Calculated properties

formula  system  method  remark  O 1s core-level shift (CLS) from the mean O binding energy in the pristine film [eV]
amorphous InGaZnO4  O atom (neighbours Ga at 1.84 Å (which has 4 O), In at 2.06 Å (4 O), In at 2.22 Å (6 O); 2.46 Å from the defect) at an O vacancy (charge +2; the missing O was bonded to 2 In and 1 Ga; nearest metals Ga at 2.1 Å, In at 2.5 Å, In at 2.5 Å, Ga at 2.6 Å and Ga at 3.3 Å)  HSE06 ΔSCF on r²SCAN geometries  not checked against measurements; a learned potential made the glass; without the cell's charged background, about 0.2 eV higher per unit of positive charge  0.35